* PtNiGeSi (No. 11), -1.5% uniaxial strain along [010]: revTPSS N(E) within ~0.2 eV of E_F 0.365 states/eV per atom
* NbRuMo2 (No. 225): r²SCAN N(E) within ~0.2 eV of E_F 1.100 states/eV per atom
* Hf4CN2 (I4/mmm): LDA N(E) within ~0.2 eV of E_F 0.466 states/eV per atom
* Sr2NbZrO6 (No. 123), at 15 GPa: LAK N(E) within ~0.2 eV of E_F 0.202 states/eV per atom
* CoNi3Al4 (No. 123): GGA-PBE N(E) within ~0.2 eV of E_F 0.625 states/eV per atom
* AgInTe2 (R3m), -2.4% biaxial strain in the (11-20) plane: r²SCAN N(E) within ~0.2 eV of E_F 0.386 states/eV per atom, Fermi velocity averaged over the Fermi surface 6.618 10⁵ m/s
* C54-TiSi2, +2.4% uniaxial strain along [100]: LDA N(E) within ~0.2 eV of E_F 0.352 states/eV per atom, strain energy per atom 7.096 meV atom⁻¹, uniaxial stress σ (positive in tension) 7.280 GPa
* V2SSe3 (P3m1): GGA-PBE N(E) within ~0.2 eV of E_F 0.444 states/eV per atom, spin polarization around the Fermi energy -40.98 %, largest on-site spin moment 1.127 Bohr magnetons